First-principles data

| Crystal | Space group | Case | Method | Remark | Result |
|---|---|---|---|---|---|
| SnCl4 + SiH(CH3)3 → SnHCl3 + SiCl(CH3)3 (gas-phase ligand exchange) | - | - | ωB97X-D3(BJ) | - | activation entropy at 298 K and 1 bar relative to the separated reactants on the singlet surface -160.4 J/(mol K); ΔZPE‡ (singlet, relative to separated reactants) 2.5 kJ mol⁻¹ |
| Ga-doped Si3Ge (P-4m2, 1.56% of Ge sites substituted, 1.9×10²⁰ cm⁻³) | - | ordered alloy, periodically repeated neutral dopants, lattice constants fixed at the undoped r2SCAN values, no SOC | r2SCAN | the same calculation in HSE06 missed its lab check | calculated doped-minus-undoped band gap difference using the host-like band edges -0.026 eV |
| m-hafnium dioxide | - | tellurium incorporated on the oxygen sublattice, charge -1, spin 1/2, on the O site with 3 Hf at a mean 2.08 Å, about C1 symmetry, nucleus: Hf with 6 O at 2.10 to 2.24 Å and 1 Te at 2.58 Å, with the most spin | r2SCAN on HSE06 geometries | hardly checked against measurements for such a metal; the orbital term is left out, and may be large; the isotropic part lacks core polarization | A_iso(¹⁷⁷Hf) -25.1 MHz; axial part (A∥ − A_iso)/2 of the ¹⁷⁷Hf hyperfine tensor -5.49 MHz |
| P21/c Hf0.5Zr0.5O2 co-doped with 6.25% Gd and 3.12% Si on the cation sublattice, charge-compensated by vacancies on 1.56% of O sites | - | no applied stress, one SQS realization with cell contents Zr15Hf14Gd2SiO63 | r2SCAN | - | average low-frequency dielectric constant at constant strain 18.6; smallest principal component of the clamped static dielectric tensor 15.9; intermediate principal static dielectric constant at constant strain 19.0; ε_max^S (static, largest principal value) 21.0 |
| bare AlSb(110) | - | reaction Ga(CH3)3(g) → Ga(CH3)2* + CH3* (dissociative adsorption; Ga(CH3)2 goes to the Sb atom and CH3 to the Al atom) at two bonded surface atoms (bare Al and bare Sb), slab model with a 1.61 nm² lateral cell | HSE06-D3(BJ)//r2SCAN+rVV10 | not checked against measurements | reaction energy ΔE, separated reactants → product -1.79 eV |
| amorphous GeO2 | - | reaction Ge-O + CH3OH → Ge-OCH3 + H-O of one molecule with one Ge-O bond, at one 1.75 Å bond picked for a low transition state, with the attacked Ge bonded to 4 O, and the leaving O to 2 Ge at an angle of 113° to the bond | rev-vdW-DF2 on r2SCAN+rVV10 geometries | not checked against measurements; a learned potential made the glass | encounter complex energy relative to the infinitely separated molecule and glass -0.73 eV |
| amorphous Ga-Zn oxide (Ga:Zn = 2:1) | - | O atom (bonded to 1 Ga and 2 Zn; 3.15 Å from the defect) at interstitial H (charge -1; as H on metal; nearest metals Zn at 1.6 Å, Ga at 1.9 Å, Ga at 2.9 Å, Ga at 2.9 Å and Ga at 3.0 Å) | r2SCAN | not checked against measurements; a learned potential made the glass; usually not the lowest form at this charge; without the cell's charged background, about 0.2 eV higher per unit of positive charge; with the core hole its sign may differ | initial-state ΔBE(O 1s) vs. the O mean in the defect-free film -0.91 eV; initial-state ΔBE(O 1s) vs. the same atom without the defect -0.20 eV |
| Ir_Si in TiSi(210) (Si/Ti-terminated, site depth 3.4 Å) | - | axes b < c < a | rev-vdW-DF2 | this method missed its lab check on pure metals | substitutional formation energy E_form (Ir supplied by solid iridium, Si removed to solid silicon) 0.60 eV; energy of segregation from the corresponding site 5.0 Å deep to this site (negative if favorable) -0.16 eV |
| AlH2Cp adsorbed on Al/Cu-terminated η2-CuAl(001) (axes b < c < a) | - | - | RPBE//rev-vdW-DF2 | the same calculation in rev-vdW-DF2 missed its lab check on binding energies | free energy of adsorption with harmonic vibrational contributions at 200 °C and 10 Pa 0.06 eV; free energy of adsorption with harmonic vibrational contributions at 300 °C and 10 Pa 0.33 eV; free energy of adsorption with harmonic vibrational contributions at 400 °C and 10 Pa 0.60 eV |
| amorphous Ti72W18N10 (a-Ti72W18N10) | - | quenched from the melt, no thermal motion | PBEsol + Kubo-Greenwood | the same calculation in r2SCAN missed its lab check on glasses; a learned potential made the glass | zero-temperature resistivity 151 uOhm cm |
| Fe diffusion along the coincidence interface of Cu(111) with β-Si3N4(0001) | - | 9:1 surface unit cells, twist angle 0°, in-plane strain in Si3N4 of -0.3% and -0.3% | RPBE | the same calculation in r2SCAN missed its lab check; an idealized interface | segregation energy from the Cu lattice interior, most stable bulk site as reference (negative = stable segregation) -0.44 eV |
| m-phase Hf0.5Zr0.5O2 (P21/c) containing magnesium at 6.25% and niobium at 12.5% of all cations | - | no applied stress, one SQS realization with cell contents Hf13Zr13Nb4Mg2O64 | r2SCAN+rVV10 | - | effective coordination number of Nb 6.1; d_mean(Nb), bond length 2.028 Å; effective coordination number of Hf 6.7; d_mean(Hf), bond length 2.124 Å; effective coordination number of Zr 6.7; d_mean(Zr), bond length 2.134 Å |
| diffusion of the interstitial O along the (114)[1-10] symmetric tilt grain boundary in C11b MoSi2 | - | - | PBEsol | not checked against measurements | activation energy for migration along [1-10] 1.59 eV; activation energy for migration along [22-1] 1.84 eV; excess migration barrier over bulk for the easiest direction 0.72 eV; migration barrier in the easiest direction minus the bulk's, plus the segregation energy -1.76 eV |
| zinc-blende InAs | F-43m | Au on In's site, neutral, 2 unpaired electrons, 1e20 defects/cm³ | r2SCAN + T-matrix and Boltzmann transport | this method missed its lab check; leaves out scattering by the defect's spin or reorientation; the host's gap nearly or wholly closes in this functional; sensitive to a small gap between the defect's levels | average phonon-defect scattering rate at 0.5 THz 1.7 ns⁻¹; average phonon-defect scattering rate at 1 THz 160 ns⁻¹; average phonon-defect scattering rate at 1.5 THz 58 ns⁻¹; average phonon-defect scattering rate at 2 THz 52 ns⁻¹ |
| gaseous WS2 | - | name: tungsten disulfide | binary-encounter-Bethe (BEB) theory on G0W0 levels//ωB97X-D3(BJ) | not checked against measurements; a ground state's spin is unsure | maximum of the total ionization cross section σ_ion(E) for electron collisions 14.1 Å²; electron energy at the peak of the ionisation cross section 58 eV |
| As vacancy near the Al2O3/Ga-terminated GaAs(001) interface | - | distance into GaAs from interface 1 of 4.7 Å, interface 1 being the upper (001) face of GaAs with cation termination, against Al2O3, neighbours 4 Ga | r2SCAN | one site in one model; a nearby site is lower; a lower state of another sort isn't counted; the same calculation in HSE06 missed its lab check | effective Hubbard correlation energy U of the defect at charge +2 -0.28 eV |
| TiF4* + SiCl3* → TiF3* + SiCl3F* on Ti5Si3(0001) (Si/Ti termination) | - | - | optB88-vdW//rev-vdW-DF2 | the same calculation in rev-vdW-DF2 missed its lab check; the program warned about an electronic state; the barrier may be too low, as DFT didn't follow the whole path; a much lower path may exist | Ea relative to separately adsorbed reactants 1.57 eV |
| amorphous In-Ga oxide (In:Ga = 1:5) | - | O atom (bonded to 1 In and 2 Ga at 1.85 to 2.48 Å), defect-free, quenched sample 6 | r2SCAN | such values missed their lab check; a learned potential made the glass | ¹⁷O C_Q 4.55 MHz; EFG asymmetry parameter η 0.55 |
| amorphous In-Ga-Zn oxide (In:Ga:Zn = 2:1:2) | - | Zn atom (bonded to 4 O; 3.85 Å from the defect) at interstitial H (charge -1; as a hydroxyl; nearest metals In at 2.6 Å, In at 2.6 Å, Zn at 2.8 Å, In at 2.9 Å and Zn at 3.1 Å) | LAK on r2SCAN geometries | such values missed their lab check; a learned potential made the glass; it may ionize in a larger cell; metals trap two of the electrons, and in HSE06 such forms are almost never as stable as charge +1 | nuclear quadrupole coupling constant C_Q of ⁶⁷Zn -24.6 MHz |
| rutile titania | P42/mnm | iridium incorporated on the titanium sublattice, charge +3, spin 1, about D2h symmetry, nucleus: O with 1 Ir at 1.88 Å and 2 Ti at 2.09 Å, 1.88 Å from the atom with the most spin, mean of 4 alike | HSE06 | the ground state is unsure | a_iso(¹⁷O) -11.3 MHz; anisotropic part b of the ¹⁷O hyperfine interaction (A∥ = a_iso + 2b) 12.0 MHz; CQ(¹⁷O) -3.41 MHz; EFG asymmetry parameter η 0.10; spin-up minus spin-down electron count in the atom's Voronoi cell 0.277 electrons; s-projected spin magnetization within the atom's PAW sphere 0.005 electrons |
| zinc blende Zn0.67Mg0.33O with Zr on 2.08% of the cation sites and compensating vacancies on 2.08% of the cation sites | - | stress-free, one quasi-random Zn30Mg16ZrO48 cell | LDA | not checked against measurements | ΔE relative to wurtzite 39.6 meV per formula unit |
| F solute at the (11-24)[1-100] STGB in hcp Ru | - | taking the place of ruthenium atoms, 3.1 solute atoms per square nanometre | r2SCAN | - | shortest fluorine-ruthenium distance 2.05 Å; q_Bader(F solute) -0.71 e; GB expansion along the plane normal, referenced to the clean GB -0.13 Å |
| polar Pca2₁ ZrO2 containing Ga on 6.25% of cation sites together with compensating O-site vacancies on 1.56% of O sites | - | ε = -3% (biaxial), (001) film, Zr30Ga2O63 SQS supercell, uniform P reversal, spacer and polar layers trading places | HSE06 on r2SCAN+rVV10 geometries | not checked against measurements | energy barrier for polarization reversal 37.5 meV per formula unit |
| a-InGaZnO (In:Ga:Zn = 3:2:1) | - | O atom (bonded to 2 In and 1 Ga at 1.83 to 2.14 Å), non-defective cell, melt-quench realization 6 | r2SCAN | such values missed their lab check; a learned potential made the glass | ¹⁷O C_Q 4.82 MHz; EFG asymmetry parameter η 0.34 |